Simulation summary

| Formula | Space group | Case | Theory | Remark | Result | expt. |
|---|---|---|---|---|---|---|
| Cd₅MgS₃Se₃ | P3m1 | - | r2SCAN+D3(BJ) | - | direction-averaged hole mass mh (harmonic mean) 0.390 m₀ | - |
| PtSeO4 | Cmcm | at 5 GPa | DFT (LDA) | - | direction-averaged hole mass mh (harmonic mean) 1.694 m₀ | - |
| Pb2Hg2ZnTe5 | I-4m2 | - | DFT-PBEsol | - | direction-averaged hole mass mh (harmonic mean) 0.380 m₀ | - |
| Cd₂Ge₃O₈ | C2/m | ε_[100] = -1.2%, uniaxial | DFT-r2SCAN | doubtful | direction-averaged hole mass mh (harmonic mean) 1.845 m₀ | - |
| GdAgOSe | P4/nmm | - | PBEsol+SOC | - | direction-averaged hole mass mh (harmonic mean) 0.336 m₀; highest spin magnetic moment among all atomic sites 6.728 μB; largest magnitude of the atomic orbital moment μL 0.025 μB | - |
| AgBC₄N₄ (silver tetracyanoborate) | P4̄3m | under an applied pressure of 6 GPa | WC | doubtful | direction-averaged hole mass mh (harmonic mean) 2.954 m₀ | - |
| ZrSn₂S₄Se₂ | Cm | ε_[010] = +1.6%, uniaxial | r2SCAN+D3(BJ) | - | direction-averaged hole mass mh (harmonic mean) 1.055 m₀; E(ε) − E(0) 2.173 meV atom⁻¹; uniaxial tensile stress (negative in compression) 1.794 GPa | - |
| K2CdSnI6 | R3 | -1% biaxial strain in the (0001) plane | MGGAC | - | direction-averaged hole mass mh (harmonic mean) 0.809 m₀ | - |
| PbC₂O₄ (lead oxalate) | C2/c | under biaxial strain of +1.6% in the (010) plane, other dimensions fixed | vdW-DF2 | doubtful | direction-averaged hole mass mh (harmonic mean) 1.601 m₀ | - |
| C₆H₁₆O₁₄ | P1̄ | under an applied pressure of 4 GPa | DFT-r2SCAN | - | direction-averaged hole mass mh (harmonic mean) 1.724 m₀ | - |
| AgAuPbO2 | C2/c | - | SCAN+rVV10 | - | direction-averaged hole mass mh (harmonic mean) 0.479 m₀ | - |
| MnGeO₂ | Cmc2₁ | under biaxial strain of +2% in the (010) plane, other dimensions fixed | rev-vdW-DF2 | doubtful | direction-averaged hole mass mh (harmonic mean) 1.806 m₀ | - |
| Zn₃Be₂S₄Se | I4̄m2 | - | DFT-r2SCAN | - | direction-averaged hole mass mh (harmonic mean) 0.447 m₀ | - |
| high quartz (silica) | - | uniaxially strained by +1.6% along [0001], zero transverse strain | DFT-r2SCAN | doubtful | direction-averaged hole mass mh (harmonic mean) 2.591 m₀ | - |
| Tl4CdHgSi2Se8 | P-42m | - | DFT (LDA) | - | direction-averaged hole mass mh (harmonic mean) 0.719 m₀ | - |
| Mg₂RuH₆ | Fm3̄m | ε_[111] = -2%, uniaxial | DFT-r2SCAN | doubtful | direction-averaged hole mass mh (harmonic mean) 7.312 m₀ | - |
| bromoform (CHBr3) | P63 | at 8 GPa | rVV10 | doubtful | direction-averaged hole mass mh (harmonic mean) 0.756 m₀ | - |
| YInCl₆ | C2/m | - | r2SCAN+D3(BJ) | doubtful | direction-averaged hole mass mh (harmonic mean) 1.768 m₀ | - |
| Na₂SiMoN₄ | I4̄ | keeping the Na₂GeMoN₄ lattice | DFT-r2SCAN | doubtful | direction-averaged hole mass mh (harmonic mean) 1.837 m₀ | - |
| C₇H₆Cl₄N₂O₂ | Cc | under an applied pressure of 4 GPa | rVV10 | doubtful: two programs disagree under rVV10 | direction-averaged hole mass mh (harmonic mean) 5.277 m₀ | - |
| KAgC₂N₂ | R3̄m | - | DFT-PBEsol | - | direction-averaged hole mass mh (harmonic mean) 2.728 m₀; elastic modulus C11 11.22 GPa; elastic modulus C12 5.54 GPa; elastic modulus C13 15.46 GPa; elastic modulus C33 69.18 GPa | - |
| Be2Sn2P3Sb | C2 | - | vdW-DF2 | - | direction-averaged hole mass mh (harmonic mean) 0.126 m₀; arithmetic mean of the Voigt and Reuss shear moduli 40.45 GPa; E_Hill 97.73 GPa; Poisson's ratio (Hill) 0.208; polycrystalline longitudinal sound velocity 5.143 km/s | - |
| Ti₃SnO₈ | P2 | ε_[100] = +0.75%, uniaxial | GFN1-xTB (tight binding) | - | direction-averaged hole mass mh (harmonic mean) 1.204 m₀; E(ε) − E(0) 0.329 meV atom⁻¹; uniaxial tensile stress (negative in compression) 1.523 GPa | - |
| SnO (tin monoxide) | Pmn2₁ | (100) biaxial strain, ε = -1.5% | r2SCAN+D3(BJ) | - | direction-averaged hole mass mh (harmonic mean) 0.737 m₀ | - |
| RbKCuP | P21/m | - | DFT-PBEsol | doubtful | direction-averaged hole mass mh (harmonic mean) 2.004 m₀ | - |
| Ca₅Bi₂O₂ | P4/mmm | - | SCAN | - | direction-averaged hole mass mh (harmonic mean) 0.193 m₀ | - |
| MgIn2SiN4 | I-42m | - | DFT-r2SCAN | - | direction-averaged hole mass mh (harmonic mean) 1.140 m₀; arithmetic mean of the Voigt and Reuss shear moduli 78.16 GPa; E_Hill 201.8 GPa; elastic modulus C11 237.8 GPa; elastic modulus C12 114.3 GPa | - |
| PbS (lead(II) sulfide) | P6₃mc | (0001) biaxial strain, ε = -1% | r2SCAN+rVV10 | - | direction-averaged hole mass mh (harmonic mean) 0.383 m₀; E(ε) − E(0) 1.004 meV atom⁻¹; mean in-plane normal stress in the tension-positive convention -0.524 GPa | unstrained PbS (halite, Fm-3m): hole mass = 0.1 m_e (density-of-states) |
| CS₂ (carbon disulfide) | P4₂/mnm | under an applied pressure of 2 GPa | rVV10 | doubtful | direction-averaged hole mass mh (harmonic mean) 0.742 m₀ | - |
| C₈H₈OSe₂ | P1̄ | under an applied pressure of 2 GPa | rVV10 | doubtful: the cell isn't fully relaxed | direction-averaged hole mass mh (harmonic mean) 2.239 m₀ | - |
| TlInF₆ | R3̄ | - | DFT-r2SCAN | doubtful | direction-averaged hole mass mh (harmonic mean) 2.192 m₀ | - |
| ZnAs₂Te | R3m | (0001) biaxial strain, ε = +1% | rVV10 | - | direction-averaged hole mass mh (harmonic mean) 0.238 m₀ | - |